DFT results

1. bare amorphous HfO2, reaction C4H9S* → C4H8 + S* + H* at a full inhibitor layer of butanethiol (bound by BuSH → C4H9S* + H*; 0.8 per nm²), 1.19 nm² cell: transition-state theory on r²SCAN+rVV10 (remark: this method missed its lab check on layers' densities and losses; one patch of a glass that a learned potential made) log10 of the net turnover frequency in s⁻¹ at 150 °C, neglecting competing reactions -14.0, log10 of the net turnover frequency in s⁻¹ at 250 °C, neglecting competing reactions -8.8, log10 of the net turnover frequency in s⁻¹ at 350 °C, neglecting competing reactions -5.2, log10 of the net turnover frequency in s⁻¹ at 450 °C, neglecting competing reactions -2.6
2. bare Cu(111), reaction RuO4 → RuO3* + O* at a full inhibitor layer of butyltrihydroxysilane (bound by Si(nBu)(OH)3 → SiC4H11O3* + ½ H2; 5.4 per nm²), 1.48 nm² cell, gas at 10 Pa: transition-state theory on rev-vdW-DF2//r²SCAN+rVV10 (remark: not checked against measurements; a higher saddle may lie on the way; from a constrained structure, not a true saddle; the inhibitors move aside, over an unknown barrier; the product can fall back, so it assumes a further step that takes 1 s; the reference layer relaxed to a lower form; with estimated vibrations) log10 of the net turnover frequency in s⁻¹ at 150 °C, neglecting competing reactions -44.3, log10 of the net turnover frequency in s⁻¹ at 250 °C, neglecting competing reactions -38.2, log10 of the net turnover frequency in s⁻¹ at 350 °C, neglecting competing reactions -34.0
3. pristine W(110), reaction Mo(cht)(CO)3 → C10H7MoO3* + H* (by C-H scission; Mo(cht)(CO)3 = tricarbonyl(cycloheptatriene)molybdenum) at a full inhibitor layer of butanal (bound by butanal → C4H7O* + ½ H2; 4.0 per nm²), less one molecule per cell,, lateral cell area 1.48 nm², under 10 Pa of gas: transition-state theory on optB88-vdW//r²SCAN+rVV10 (remark: not checked against measurements; assumes that the H is carried off; no path to this product was searched; the inhibitors move aside, over an unknown barrier; with estimated vibrations) log10 of the net turnover frequency in s⁻¹ at 150 °C, neglecting competing reactions -16.6, log10 of the net turnover frequency in s⁻¹ at 250 °C, neglecting competing reactions -11.0, log10 of the net turnover frequency in s⁻¹ at 350 °C, neglecting competing reactions -7.1
4. bare Ru(0001), reaction CCTBA → C12H9Co2O6* + H* (by C-H scission; CCTBA = dicobalt hexacarbonyl tert-butylacetylene) at a full inhibitor layer of aniline (bound by aniline → C6H6N* + ½ H2; 1.9 per nm²), 1.57 nm² cell, gas at 10 Pa: transition-state theory on optB88-vdW//r²SCAN+rVV10 (remark: not checked against measurements; from a constrained structure, not a true saddle; other bonds change too; the inhibitors move aside, over an unknown barrier; the top may be a constrained point on the way into the layer; with estimated vibrations) log10 of the net turnover frequency in s⁻¹ at 150 °C, neglecting competing reactions 4.1, log10 of the net turnover frequency in s⁻¹ at 250 °C, neglecting competing reactions 3.4, log10 of the net turnover frequency in s⁻¹ at 350 °C, neglecting competing reactions 2.1
5. TiN (100), bare, reaction Ru(tmm)(CO)3 → Ru(tmm)(CO)2* + CO* (Ru(tmm)(CO)3 = tricarbonyl(trimethylenemethane)ruthenium) at a full inhibitor layer of diethyl sulfide (bound by Et2S → C2H5S* + C2H5*; 2.2 per nm²), lateral cell area 1.78 nm², under 10 Pa of gas: transition-state theory on r²SCAN+rVV10 (remark: not checked against measurements; a higher saddle may lie on the way; an unconfirmed saddle; other bonds change too; the product can fall back, so it assumes a further step that takes 1 s; with estimated vibrations) log10 of the net turnover frequency in s⁻¹ at 150 °C, neglecting competing reactions -16.9, log10 of the net turnover frequency in s⁻¹ at 250 °C, neglecting competing reactions -14.3, log10 of the net turnover frequency in s⁻¹ at 350 °C, neglecting competing reactions -13.8
6. amorphous SiO$_2$ with 4.1×10¹⁴ OH/cm², reaction O-H* + TiBr4 → O-TiBr3* + HBr at a full inhibitor layer of (dimethylamino)trimethylsilane (bound by SiMe3(NMe2) + H* → SiC3H9* + C2H7N; 2.8 per nm²), less one molecule per cell,, lateral cell area 1.45 nm², under 10 Pa of gas: transition-state theory on rev-vdW-DF2//r²SCAN+rVV10 (remark: not checked against measurements; one patch of a glass that a learned potential made; the slab has a lower form; with estimated vibrations) log10 of the net turnover frequency in s⁻¹ at 250 °C, neglecting competing reactions -3.7, log10 of the net turnover frequency in s⁻¹ at 400 °C, neglecting competing reactions -2.9, log10 of the net turnover frequency in s⁻¹ at 550 °C, neglecting competing reactions -2.4